Relaxed structures from a DFT study of these cases:
- N on O's site with added F near the interface of amorphous Al2O3 on amorphous InGaZnO4
- N on O's site near the interface of amorphous Al2O3 on amorphous InGaZnO4

They can include metastable forms and reference structures, such as a clean host or a free molecule. Learned potentials proposed many of the starting structures, and made any amorphous part.

A periodic cell (Al52Ga20In20NO157Zn20, charge +4, net moment 1 μB), relaxed in r2SCAN:
270
Lattice="11 0 0 0 11 0 0 0 25.6374" pbc="T T T"
O 0.272 9.88 0.206
Ga 8.283 3.699 0.266
O 7.503 9.484 0.259
In 2.506 3.868 0.484
Zn 6.974 0.317 0.691
Zn 3.54 0.602 0.701
O 5.65 7.172 0.696
Ga 5.735 5.273 0.979
In 9.376 9.059 0.966
O 8.915 5.263 1.107
In 10.889 6.107 1.094
In 3.522 7.436 1.08
O 5.844 3.256 1.164
O 1.366 7.674 1.153
Zn 10.922 2.844 1.542
O 3.833 5.253 1.461
O 9.015 2.571 1.6
O 0.418 0.941 1.675
O 3.311 9.941 1.73
O 3.05 2.21 1.756
Zn 1.444 9.599 1.784
O 0.803 4.428 2.162
O 8.8 10.556 2.418
O 6.062 0.575 2.451
O 9.62 7.526 2.474
Ga 5.953 2.385 2.717
O 6.3 5.463 2.819
Zn 8.4 5.8 2.918
Ga 10.379 0.242 2.977
O 4.085 7.579 3.101
Zn 4.353 4.78 3.324
Zn 8.965 2.806 3.483
O 0.39 9.68 3.482
Ga 2.868 2.104 3.553
In 4.097 9.795 3.613
O 0.927 6.599 3.819
Ga 10.654 7.953 3.942
O 4.604 2.859 3.99
Ga 0.599 4.779 4.011
In 7.294 10.778 3.979
O 7.162 2.78 4.064
O 9.693 4.52 4.126
In 5.982 7.176 4.066
O 5.967 9.242 4.176
Zn 2.71 6.966 4.316
O 10.182 1.402 4.402
O 1.683 3.2 4.444
O 2.922 0.514 4.537
O 7.911 6.575 4.816
O 3.667 5.377 5.022
Zn 1.458 10.198 5.044
O 2.8 8.804 5.088
O 8.554 9.929 5.387
Ga 5.907 2.597 5.554
O 6.451 0.842 5.719
O 10.432 8.008 5.743
Zn 0.178 2.759 5.756
In 8.569 4.728 5.922
O 0.689 4.86 6.06
O 5.446 7.187 6.112
In 9.584 0.475 6.255
In 2.67 4.151 6.419
In 8.418 8.005 6.39
Zn 3.056 0.957 6.615
O 9.368 2.739 6.638
O 6.66 4.035 6.563
O 0.564 10.713 6.649
O 4.276 2.614 6.749
Zn 5.305 5.408 6.69
Zn 0.155 6.536 6.815
In 3.846 8.271 6.795
O 1.596 2.379 7.113
O 4.212 10.41 7.176
O 9.192 6.109 7.4
O 1.611 7.711 7.546
In 6.448 10.756 7.494
O 7.085 8.785 7.75
O 3.784 5.274 7.915
Ga 0.725 9.342 7.854
O 8.49 0.431 7.998
In 8.133 2.523 8.52
O 6.21 1.716 8.65
Ga 4.52 2.417 8.611
O 10.108 9.019 8.682
In 0.499 2.842 8.842
O 4.173 8.266 8.843
Ga 3.927 10.184 9.088
O 3.413 1.026 9.174
O 9.675 3.619 9.326
Zn 9.152 5.501 9.318
O 1.974 9.698 9.268
Zn 2.275 7.696 9.409
In 6.25 8.077 9.533
O 0.077 0.991 9.611
O 5.741 10.21 9.722
Ga 3.967 5.33 9.763
In 9.457 10.773 9.797
O 1.785 3.915 9.992
O 4.412 3.52 10.081
O 8.143 7.243 10.118
Zn 1.76 0.343 10.233
O 7.388 4.447 10.155
O 10.803 6.393 10.198
Ga 9.882 7.939 10.214
O 8.186 1.249 10.507
O 5.28 6.432 10.524
Zn 6.281 0.931 10.565
O 2.731 6.464 10.728
Ga 2.958 2.977 11.177
N 7.579 3.927 11.311
O 9.877 9.388 11.35
In 1.057 5.281 11.558
O 2.203 1.417 11.706
In 9.23 2.429 11.837
Ga 4.242 7.428 11.836
O 3.53 9.305 11.757
Zn 7.546 6.785 11.935
O 5.296 1.137 12.173
O 10.721 3.716 12.251
O 7.848 4.908 12.335
O 6.005 8.126 12.28
O 2.913 4.288 12.409
Zn 5.016 10.246 12.581
O 10.217 0.878 12.888
Ga 1.038 1.202 13.11
Ga 9.921 9.091 13.197
O 8.458 7.88 13.33
Ga 2.405 9.043 13.291
O 3.374 7.287 13.434
O 0.635 8.29 13.375
Ga 5.991 2.023 13.599
O 7.867 2.264 13.646
O 0.594 5.617 13.591
O 5.854 3.838 13.867
Zn 4.009 4.476 13.875
O 1.715 10.714 13.877
Al 0.016 4.025 14.049
Ga 6.811 8.444 13.981
Al 7.704 4.143 14.054
O 6.306 10.218 14.098
O 1.026 2.578 14.263
Al 0.665 7 14.615
O 9.393 3.905 14.819
O 9.578 9.956 14.761
In 9.332 1.042 14.877
O 7.449 5.652 15.008
O 3.269 9.229 15.036
O 5.346 1.496 15.301
Al 3.719 7.51 15.305
O 5.759 7.634 15.331
O 4.162 5.72 15.404
O 10.275 7.248 15.648
Al 2.1 10.427 15.647
O 3.133 3.474 15.698
O 2.019 6.809 15.674
Al 6.179 10.974 15.701
Al 5.853 5.774 15.895
Al 1.405 2.545 16.037
O 0.685 4.297 16.025
Al 8.699 6.511 16.011
Al 2.421 5.105 16.112
O 7.808 0.39 16.227
O 2.296 1.047 16.242
Al 9.925 8.969 16.244
O 8.206 8.242 16.343
O 0.624 9.637 16.327
O 10.557 1.932 16.408
Al 4.638 2.788 16.382
Al 9.813 3.616 16.667
O 5.802 4.116 16.711
O 5.576 9.78 16.828
Al 6.563 8.243 16.994
O 8.103 2.849 17.246
O 8.938 5.18 17.181
O 3.965 7.684 17.308
O 6.655 6.396 17.43
Al 7.296 4.365 17.638
O 2.805 10.213 17.629
Al 7.906 1.202 17.799
O 4.324 1.982 17.89
O 2.529 5.235 17.859
Al 4.234 9.319 17.867
O 1.565 2.612 18.008
Al 1.075 9.614 18.039
Al 2.671 1.095 18.106
Al 2.759 6.899 18.364
O 10.171 9.113 18.373
O 10.347 3.532 18.481
Al 10.917 1.81 18.646
O 1.402 7.99 18.581
O 6.497 0.575 18.654
O 9.36 0.822 18.716
Al 1.172 4.321 18.657
O 0.915 0.222 18.789
O 6.787 8.529 18.751
O 0.14 5.769 18.865
Al 9.477 5.073 19.209
Al 7.232 6.806 19.189
Al 10.722 7.454 19.246
O 7.492 4.767 19.348
O 8.974 6.868 19.332
Al 5.129 1.555 19.459
O 4.575 9.368 19.645
Al 9.486 10.29 19.593
O 3.37 0.922 19.849
Al 6.4 10.004 19.808
O 3.475 6.752 19.966
O 1.902 4.249 20.342
O 0.477 1.917 20.426
O 5.968 6.418 20.383
O 5.978 2.84 20.452
O 8.022 10.209 20.507
Al 0.999 0.196 20.69
Al 6.159 4.648 20.794
Al 4.857 7.79 20.762
O 2.115 9.781 20.838
O 5.583 0.388 20.884
O 9.79 4.72 20.926
Al 3.79 10.523 20.936
O 0.126 7.497 20.976
O 10.487 10.318 21.008
Al 2.961 5.487 21.078
Al 1.314 3.004 21.468
O 6.208 8.82 21.482
O 4.387 4.602 21.676
Al 1.689 8.178 21.748
Al 6.585 1.696 21.811
Al 0.061 5.8 21.796
O 3.616 8.225 22.028
Al 7.608 9.649 22.136
O 8.259 2.355 22.227
O 1.82 6.285 22.162
O 7.204 4.868 22.293
Al 8.884 4.194 22.368
O 0.995 0.461 22.518
O 2.692 2.456 22.508
O 0.434 3.975 22.615
Al 10.621 10.217 22.818
O 3.887 10.943 22.756
Al 4.13 3.383 22.934
O 7.015 0.131 23.039
O 9.074 9.079 22.975
O 5.593 2.401 23.143
O 9.784 5.931 23.08
Al 2.473 0.841 23.293
O 0.785 8.851 23.256
Al 6.588 5.772 23.682
O 5.029 6.453 23.693
Al 9.263 7.455 23.729
Al 4.135 7.916 23.652
Al 8.673 1.677 23.827
Al 5.357 10.84 23.759
O 9.996 0.515 24.165
O 9.32 3.521 24.204
O 7.576 7.175 24.221
Al 0.097 3.928 24.296
O 5.331 9.136 24.275
O 4.041 3.481 24.719
O 2.824 8.036 24.808
O 2.167 0.523 24.965
Al 5.697 2.63 25.019
Al 1.032 8.368 24.98
O 6.694 4.601 25.054
O 7.494 1.964 25.158
O 1.003 5.134 25.201
O 10.264 7.633 25.199
Al 6.511 8.213 25.211
O 5.195 0.811 25.27
O 0.617 2.567 25.31
Al 0.443 0.713 25.438

A periodic cell (Al52Ga20In20NO157Zn20, charge +5), relaxed in r2SCAN:
270
Lattice="11 0 0 0 11 0 0 0 25.6374" pbc="T T T"
Ga 8.227 3.568 0.207
O 0.279 9.732 0.192
O 7.502 9.405 0.305
In 2.48 3.784 0.471
Zn 6.939 0.241 0.693
Zn 3.495 0.491 0.679
O 5.631 7.123 0.694
Ga 5.715 5.207 0.911
In 10.865 5.947 0.883
O 8.914 5.109 1.008
In 9.388 8.925 0.969
In 3.521 7.363 1.103
O 1.372 7.504 1.118
O 5.871 3.193 1.151
Zn 10.748 2.627 1.472
O 3.834 5.177 1.48
O 0.249 0.748 1.684
O 3.02 2.11 1.692
O 8.815 2.494 1.714
Zn 1.466 9.446 1.754
O 3.332 9.862 1.779
O 0.765 4.223 1.952
O 9.778 7.274 2.347
O 6.404 0.625 2.554
Ga 6.374 2.454 2.706
O 6.351 5.439 2.734
O 8.916 10.133 2.675
Zn 8.453 5.661 2.809
Ga 10.5 10.896 3.134
O 4.12 7.554 3.154
Zn 4.497 4.727 3.32
Ga 3.183 2.111 3.474
O 0.62 9.399 3.547
Zn 9.212 2.646 3.613
Ga 0.746 4.556 3.75
Ga 10.825 7.652 3.79
In 3.867 9.733 3.762
O 4.876 2.826 3.894
In 6.092 7.179 3.947
O 1.173 6.332 3.954
O 9.926 4.429 4.119
In 7.367 10.641 4.127
O 7.398 3.033 4.155
O 10.323 1.215 4.442
O 1.938 3.264 4.36
Zn 2.911 6.878 4.539
O 5.82 9.276 4.459
O 2.953 0.607 4.559
O 8.087 6.567 4.604
O 3.973 5.328 5.116
Zn 1.111 1.34 5.314
O 3.031 8.649 5.429
Ga 6.164 2.642 5.576
O 10.521 7.813 5.585
O 8.655 9.956 5.619
In 8.767 4.759 5.824
Zn 1.137 9.02 5.79
O 6.968 0.993 5.907
O 5.95 7.034 6.074
In 2.768 4.074 6.28
In 8.394 7.993 6.304
In 9.488 0.656 6.512
O 0.48 10.726 6.498
O 4.533 2.676 6.594
Zn 3.425 1.004 6.67
O 6.968 4.03 6.696
Zn 5.469 5.329 6.676
In 4.778 8.569 6.725
O 9.539 2.807 6.81
O 1.856 2.233 6.878
O 0.973 4.891 6.958
Zn 0.204 6.626 7.099
O 4.584 10.582 7.217
O 9.13 6.242 7.342
O 1.211 8.178 7.72
O 6.999 8.907 7.717
In 6.633 0.026 7.805
In 0.36 3.17 8.108
O 4.213 4.826 8.06
Ga 0.68 10.027 8.245
O 8.514 0.785 8.503
In 8.047 2.951 8.463
Ga 4.529 2.834 8.56
O 6.184 2.01 8.771
O 4.305 8.39 8.785
O 0.222 0.972 8.915
O 3.561 1.246 8.947
O 10.06 9.472 8.977
Ga 3.996 10.316 9.125
O 9.732 4.071 9.208
Zn 8.742 5.757 9.209
Zn 2.137 7.87 9.43
O 2.147 10.013 9.425
In 6.361 8.323 9.653
Ga 4.328 5.435 9.844
Zn 1.869 1.026 9.927
O 7.166 4.538 9.87
O 5.805 10.423 9.863
O 1.215 3.392 10.063
In 9.734 0.232 10.223
O 8.318 7.368 10.206
O 4.272 3.613 10.277
Ga 10.003 8.235 10.349
Zn 6.13 1.455 10.614
O 3.032 6.567 10.592
O 5.589 6.562 10.616
O 0.479 7.232 10.574
O 8.001 2.685 10.866
In 10.232 3.396 11.139
N 7.177 3.851 11.07
Ga 2.692 3.233 11.181
O 9.717 9.595 11.6
O 2.412 1.498 11.726
O 10.453 1.405 11.837
Ga 4.296 7.558 11.809
O 3.589 9.374 11.782
Zn 7.49 6.673 11.933
O 7.941 4.676 12.063
In 1.44 6.131 12.181
O 5.399 1.109 12.258
O 2.772 4.489 12.447
O 6.018 8.242 12.358
O 10.806 4.756 12.481
Zn 5.199 10.227 12.528
Ga 1.032 1.243 12.902
Ga 2.356 9.107 13.192
O 3.137 7.277 13.263
Ga 9.861 8.928 13.298
O 8.428 7.713 13.37
O 0.574 8.103 13.495
Ga 5.977 1.994 13.71
O 5.824 3.831 13.765
O 1.413 10.67 13.752
O 7.811 2.221 13.858
Al 7.72 4.09 13.936
Zn 3.969 4.348 13.85
O 0.757 2.555 14.144
Ga 6.866 8.441 14.103
Al 0.031 4.213 14.193
O 6.353 10.213 14.182
O 1.17 5.597 14.369
O 9.494 10.005 14.727
O 9.362 4.025 14.785
O 7.331 5.609 14.904
O 3.152 9.248 14.931
In 9.103 1.05 14.959
Al 0.674 7.177 15.05
O 4 5.738 15.295
O 5.603 7.599 15.27
O 5.263 1.472 15.365
Al 3.684 7.568 15.377
Al 1.929 10.397 15.543
O 2.999 3.432 15.587
Al 5.725 5.709 15.78
O 10.11 7.265 15.797
Al 6.107 10.953 15.766
Al 2.267 5.118 15.948
Al 1.237 2.457 15.981
Al 8.505 6.469 16.017
O 2.171 0.992 16.15
O 2.045 7.048 16.107
O 0.526 4.15 16.173
O 7.956 8.264 16.166
O 0.512 9.526 16.241
O 10.418 1.858 16.347
Al 9.698 9.014 16.304
O 7.742 0.256 16.355
Al 4.473 2.763 16.384
Al 9.714 3.569 16.653
O 5.649 4.096 16.657
O 5.432 9.767 16.827
Al 6.333 8.178 16.977
O 8.82 5.112 17.149
O 7.97 2.787 17.198
O 6.618 6.343 17.317
O 4.06 7.678 17.341
Al 7.168 4.315 17.578
O 2.681 10.162 17.574
O 2.467 5.143 17.737
Al 7.797 1.174 17.862
O 4.179 1.941 17.885
Al 4.128 9.331 17.903
O 1.44 2.498 17.976
Al 0.962 9.555 17.97
Al 2.549 1.026 18.08
Al 2.645 6.854 18.175
O 10.011 9.1 18.265
O 10.222 3.447 18.469
Al 1.101 4.257 18.531
O 1.289 7.96 18.565
O 6.368 0.531 18.662
Al 10.823 1.759 18.698
O 6.691 8.465 18.712
O 0.795 0.135 18.764
O 9.259 0.807 18.76
O 0.055 5.695 18.776
Al 7.147 6.743 19.141
Al 9.387 5.003 19.153
Al 10.643 7.368 19.201
O 7.376 4.721 19.289
O 8.892 6.813 19.257
Al 5.005 1.503 19.455
O 4.49 9.335 19.649
Al 9.404 10.244 19.572
O 3.264 0.841 19.835
O 3.358 6.706 19.844
Al 6.312 9.937 19.805
O 1.837 4.159 20.239
O 5.872 6.359 20.329
O 0.419 1.817 20.43
O 5.886 2.785 20.421
O 7.94 10.147 20.481
Al 0.939 0.096 20.675
Al 4.75 7.717 20.693
Al 6.072 4.594 20.754
O 2.059 9.693 20.828
O 5.492 0.337 20.894
O 9.694 4.664 20.87
O 0.033 7.412 20.931
Al 3.716 10.463 20.948
Al 2.882 5.421 20.959
O 10.422 10.217 20.973
Al 1.281 2.94 21.405
O 6.127 8.756 21.442
O 4.299 4.544 21.631
Al 10.977 5.71 21.745
Al 1.627 8.069 21.692
Al 6.508 1.647 21.771
O 3.552 8.102 22.001
O 1.74 6.181 22.075
Al 7.54 9.564 22.107
O 8.188 2.268 22.175
O 7.136 4.795 22.243
Al 8.823 4.104 22.327
O 0.935 0.351 22.507
O 2.625 2.388 22.5
O 0.338 3.865 22.535
Al 10.565 10.101 22.787
O 3.824 10.862 22.768
Al 4.067 3.332 22.913
O 9.01 8.978 22.925
O 6.994 0.065 23.03
O 9.71 5.833 23.037
O 5.523 2.318 23.126
O 0.739 8.734 23.213
Al 2.402 0.764 23.287
Al 6.549 5.704 23.642
Al 4.114 7.849 23.625
O 4.989 6.375 23.704
Al 9.218 7.364 23.679
Al 5.32 10.783 23.743
Al 8.583 1.515 23.756
O 9.92 0.362 24.142
O 9.264 3.4 24.15
Al 0.053 3.74 24.223
O 7.54 7.099 24.211
O 5.33 9.071 24.239
O 4.007 3.409 24.709
O 2.827 7.997 24.808
Al 1.032 8.265 24.929
O 2.113 0.424 24.961
Al 5.655 2.555 25.006
O 6.65 4.517 24.995
O 7.458 1.867 25.127
O 1.008 4.967 25.055
O 10.245 7.534 25.134
Al 6.498 8.158 25.201
O 5.174 0.723 25.284
O 0.496 2.398 25.29
Al 0.375 0.557 25.43

A periodic cell (Al52Ga20In20NO157Zn20, charge +3), relaxed in r2SCAN:
270
Lattice="11 0 0 0 11 0 0 0 25.6374" pbc="T T T"
O 7.528 9.499 0.23
O 0.293 9.886 0.186
Ga 8.28 3.711 0.261
In 2.516 3.874 0.492
Zn 7.024 0.335 0.696
Zn 3.564 0.586 0.703
O 5.65 7.177 0.651
Ga 5.748 5.286 0.97
In 9.396 9.062 0.959
O 8.933 5.269 1.082
In 10.909 6.11 1.093
In 3.537 7.462 1.085
O 1.377 7.684 1.133
O 5.881 3.267 1.153
O 3.851 5.262 1.449
Zn 10.918 2.846 1.534
O 9.008 2.578 1.589
O 0.422 0.946 1.662
O 3.076 2.2 1.73
O 3.345 9.908 1.712
Zn 1.465 9.612 1.774
O 0.832 4.418 2.132
O 6.125 0.613 2.44
O 8.821 10.557 2.393
O 9.635 7.527 2.457
Ga 6.006 2.416 2.722
O 6.327 5.486 2.795
Zn 8.41 5.807 2.906
Ga 10.392 0.245 2.974
O 4.106 7.568 3.106
Zn 4.377 4.79 3.315
Ga 2.918 2.085 3.53
Zn 8.973 2.822 3.477
O 0.414 9.692 3.465
In 4.102 9.774 3.629
O 0.952 6.605 3.765
Ga 10.681 7.96 3.917
O 4.631 2.863 3.971
Ga 0.632 4.782 3.989
In 7.314 10.766 3.971
O 7.177 2.869 4.095
O 9.727 4.534 4.087
In 5.991 7.16 4.113
O 5.989 9.231 4.159
Zn 2.729 6.952 4.324
O 10.177 1.421 4.39
O 1.743 3.208 4.4
O 2.935 0.498 4.519
O 7.939 6.566 4.827
O 3.738 5.391 5.025
O 2.812 8.781 5.107
Zn 1.467 10.171 5.057
O 8.591 9.937 5.373
Ga 5.912 2.602 5.556
O 6.448 0.844 5.694
Zn 0.304 2.656 5.657
O 10.487 8.053 5.721
In 8.658 4.742 5.916
O 0.746 4.884 6.007
O 5.502 7.192 6.181
In 9.613 0.479 6.265
In 2.707 4.172 6.415
In 8.447 8.03 6.377
Zn 3.037 0.936 6.607
O 4.285 2.621 6.731
O 6.777 3.954 6.692
Zn 5.405 5.393 6.735
Zn 0.226 6.562 6.747
O 0.599 10.743 6.674
O 9.62 2.785 6.785
In 3.82 8.208 6.838
O 1.63 2.393 7.126
O 4.182 10.388 7.216
O 9.282 6.16 7.366
In 6.381 10.761 7.478
O 1.621 7.714 7.574
O 7.146 8.835 7.79
Ga 0.716 9.333 7.841
O 3.823 5.333 7.899
O 8.416 0.515 7.951
In 7.983 2.604 8.364
Ga 4.434 2.398 8.602
O 6.116 1.691 8.688
In 0.264 2.938 8.664
O 10.075 9.063 8.666
O 4.112 8.26 8.898
Ga 3.864 10.175 9.141
O 3.335 1.019 9.189
Zn 9.315 5.596 9.23
O 1.887 9.73 9.317
O 9.428 3.691 9.439
Zn 2.18 7.712 9.479
In 6.226 8.079 9.489
Ga 3.98 5.381 9.739
In 9.339 10.795 9.731
O 10.854 1.221 9.828
O 5.681 10.182 9.785
O 4.292 3.546 10.041
O 1.568 3.88 9.978
Zn 1.601 0.463 10.124
O 8.165 7.155 10.101
O 10.897 6.507 10.185
Ga 9.861 7.99 10.207
O 7.078 4.403 10.433
O 8.104 1.255 10.542
O 5.296 6.448 10.546
Zn 6.221 0.923 10.573
O 2.741 6.447 10.743
Ga 2.819 2.989 11.103
O 9.79 9.423 11.347
N 7.573 4.002 11.443
In 9.459 2.336 11.604
In 1.042 5.298 11.569
O 2.164 1.4 11.682
Ga 4.228 7.427 11.844
O 3.528 9.281 11.77
Zn 7.518 6.864 11.918
O 5.282 1.106 12.214
O 10.591 3.827 12.287
O 5.989 8.125 12.342
O 2.851 4.25 12.4
O 7.773 4.919 12.395
Zn 5.058 10.205 12.556
O 10.251 0.868 12.901
Ga 1.071 1.18 13.128
Ga 9.912 9.103 13.183
O 8.463 7.857 13.347
Ga 2.412 9.04 13.297
O 3.356 7.271 13.443
O 0.627 8.297 13.377
Ga 6.005 1.97 13.628
O 0.613 5.617 13.62
O 7.865 2.242 13.704
Zn 3.986 4.418 13.848
O 5.846 3.802 13.858
O 1.741 10.705 13.903
Ga 6.827 8.436 14.028
Al 10.995 4.034 14.062
Al 7.71 4.059 14.137
O 6.325 10.207 14.127
O 1.007 2.584 14.254
Al 0.671 7.011 14.625
O 9.566 9.95 14.756
In 9.323 1.045 14.855
O 9.396 3.912 14.866
O 7.439 5.61 15.03
O 3.273 9.208 15.053
O 5.348 1.473 15.337
Al 3.714 7.487 15.301
O 5.753 7.605 15.348
O 4.151 5.691 15.385
O 3.127 3.453 15.694
O 2.017 6.803 15.695
O 10.273 7.241 15.656
Al 2.11 10.41 15.665
Al 6.194 10.958 15.728
Al 5.837 5.752 15.899
Al 1.393 2.533 16.033
O 0.688 4.287 16.044
Al 8.701 6.488 16.008
Al 2.421 5.091 16.107
O 7.826 0.369 16.247
O 2.287 1.038 16.249
Al 9.914 8.964 16.236
O 8.191 8.22 16.33
O 0.617 9.625 16.328
O 10.553 1.922 16.413
Al 4.629 2.77 16.39
Al 9.813 3.604 16.686
O 5.792 4.097 16.719
O 5.578 9.757 16.84
Al 6.552 8.214 17.004
O 8.939 5.176 17.2
O 8.096 2.847 17.252
O 3.971 7.663 17.314
O 6.646 6.369 17.442
Al 7.288 4.366 17.645
O 2.801 10.198 17.626
Al 7.909 1.197 17.805
O 4.312 1.974 17.903
O 2.537 5.22 17.857
Al 4.228 9.302 17.866
O 1.562 2.603 18.012
Al 1.067 9.602 18.04
Al 2.664 1.086 18.112
Al 2.757 6.884 18.362
O 10.167 9.106 18.377
O 10.346 3.522 18.49
O 6.494 0.566 18.648
Al 10.919 1.802 18.65
O 1.401 7.979 18.576
O 9.361 0.822 18.727
Al 1.174 4.313 18.651
O 0.914 0.214 18.787
O 6.795 8.51 18.753
O 0.141 5.76 18.856
Al 9.479 5.065 19.211
Al 7.235 6.79 19.199
Al 10.723 7.444 19.245
O 8.976 6.859 19.34
O 7.495 4.756 19.357
Al 5.125 1.539 19.463
O 4.576 9.353 19.639
Al 9.49 10.287 19.596
Al 6.4 9.989 19.805
O 3.362 0.903 19.855
O 3.475 6.745 19.965
O 1.904 4.245 20.336
O 0.484 1.911 20.426
O 5.983 2.824 20.448
O 5.964 6.403 20.381
O 8.023 10.204 20.502
Al 1.009 0.191 20.689
Al 6.158 4.632 20.795
Al 4.861 7.777 20.762
O 2.111 9.768 20.824
O 5.581 0.372 20.876
O 9.8 4.711 20.925
Al 3.79 10.5 20.941
O 0.133 7.486 20.972
O 10.492 10.32 21.008
Al 2.965 5.478 21.075
Al 1.321 2.999 21.466
O 6.219 8.806 21.466
O 4.389 4.582 21.66
Al 1.693 8.174 21.745
Al 6.592 1.68 21.812
Al 0.071 5.792 21.798
O 3.622 8.243 22.017
Al 7.611 9.642 22.132
O 8.266 2.35 22.216
O 1.831 6.285 22.158
O 7.208 4.864 22.283
Al 8.886 4.194 22.365
O 1.011 0.455 22.511
O 2.7 2.454 22.503
O 0.453 3.982 22.61
Al 10.629 10.218 22.819
O 3.893 10.94 22.754
Al 4.138 3.379 22.935
O 7.011 0.123 23.019
O 9.082 9.079 22.965
O 5.599 2.395 23.135
O 9.786 5.933 23.069
O 0.793 8.848 23.245
Al 2.484 0.843 23.293
O 5.031 6.448 23.626
Al 4.146 7.916 23.642
Al 6.593 5.78 23.668
Al 9.272 7.457 23.724
Al 8.7 1.697 23.821
Al 5.365 10.841 23.76
O 10.008 0.518 24.15
O 9.331 3.526 24.183
O 7.579 7.184 24.2
Al 0.11 3.934 24.292
O 5.344 9.135 24.256
O 4.052 3.481 24.715
O 2.837 8.035 24.792
O 2.184 0.531 24.963
Al 5.707 2.627 25.018
O 6.701 4.614 25.035
Al 1.047 8.368 24.974
O 7.508 1.971 25.136
O 1.016 5.141 25.185
O 10.276 7.636 25.185
Al 6.53 8.23 25.202
O 5.212 0.811 25.265
O 0.617 2.567 25.296
Al 0.459 0.717 25.435
